Calculations on CoMnF6 [No. 5] with r²SCAN+U yield a magnetization M of 0.00 μ_B/atom.
With r2SCAN, we obtain for CsKAgF6 [Cm] (remark: the magnetic order is undecided) a magnetization M of 0.00 μ_B/atom.
With r2SCAN, we obtain for Sr4CaPtPb2 [Fmmm] a theoretical Eg of 0.00 eV.
Calculations on MgBe2F6 [No. 5] with r²SCAN0 yield a theoretical Eg of 11.05 eV.
Calculations on CsSnBr3 [Im-3] with r²SCAN+rVV10 yield a magnetization M of 0.00 μ_B/atom.
With r²SCAN+rVV10, we obtain for Rb2PtC4 [No. 164] a density ρ of 3.67 g/cc, an energy above the convex hull of competing phases of 252 meV/atom and a cohesion energy of 5.37 eV per atom.
Calculations on Li3CaSiN3 [P-1] with r2SCAN yield a density ρ of 2.66 g/cc, an energy above the convex hull of competing phases of 14 meV/atom and a cohesion energy of 4.28 eV per atom.
Calculations on TlV2S4 [No. 44] with r2SCAN yield a mean atomic volume of 21.0 Å³ per atom.
With r²SCAN+U, we obtain for LiNi2F6 [No. 146] a formation energy from the elements of -2.29 eV per atom.
Calculations on NpMn2Ge2 [No. 139] with r2SCAN yield a mean atomic volume of 18.5 Å³ per atom.
With r²SCAN+U, we obtain for trirutile-type Li2MoF6 a density ρ of 3.73 g/cc and an energy above the convex hull of competing phases of -41 meV/atom.
Calculations on Rb2Te [No. 139] with PBE yield a mean atomic volume of 44.3 Å³ per atom.